Compound, Symmetry, Case, Method, Remark, Result
α-cristobalite SiO2(101) with 4.9 single silanols per nm², -, "O atom (in C5H12CuNO; bonded to C and Cu; accepting an H bond from O) of the adsorbed product of the step O-H* + Cu(dmap)2 → O-Cu(dmap)* + Hdmap (dmap = 1-dimethylamino-2-propoxo), coverage 0.61 per nm²", PBEsol ΔSCF on r²SCAN+rVV10 geometries, "its lab check passed, but had no case like this; the product may have lower forms", binding energy Eb of the oxygen 1s level with respect to the vacuum level of the surface without adsorbates (calibrated to one measured line) 537.21 eV; O 1s binding energy shift relative to the substrate peak -0.73 eV
amorphous gallium zinc oxide with an atomic Ga:Zn ratio of 5:1, -, "Ga atom (neighbours O at 1.82, 1.84 and 1.90 Å; H at 1.80 Å; nearest metal Ga at 2.70 Å; 1.58 Å from the defect) at an O vacancy holding one H (charge 0; as H on metal; the missing O was bonded to 3 Ga and 1 Zn; nearest metals Ga at 1.6 Å, Ga at 1.9 Å, Ga at 2.0 Å, Zn at 2.6 Å and Ga at 3.5 Å)", HSE06 on r²SCAN geometries, not checked against measurements; a learned potential made the glass; this method's Ga and In couplings were 30 to 70% too small in two measured radicals; the isotropic part lacks core polarization; this form is never the stable one in HSE06, isotropic hyperfine parameter for ⁶⁹Ga 438 MHz; smallest-magnitude principal component of the ⁶⁹Ga HFC tensor 402 MHz; principal value of A(⁶⁹Ga) with the second-largest magnitude 403 MHz; largest-magnitude ⁶⁹Ga A-tensor principal component 510 MHz
NiF2(110), -, "ligand transfer F* + AlCl(CH3)2 → Cl* + AlF(CH3)2, which hands Cl to a top Ni atom (originally bonded to 5 F), cell area 1.20 nm²", ωB97M-V//r²SCAN+rVV10, r2SCAN+rVV10 missed its lab check on barriers; no saddle was found; the ligand ends on another atom, E(TS) − E(adsorbed state) 1.70 eV
cubic BAs, F-43m, "Sb on B's site, net spin 1 μB at charge +1 and 0 μB at charge 0", HSE, such values missed their lab check, emission linewidth at 0 K for hole capture by the 0 charge state 0.15 eV